First-principles data

* hexagonal ScCu₃Zn₂ in P6₃/mmc: r2SCAN meta-GGA bulk modulus 114 GPa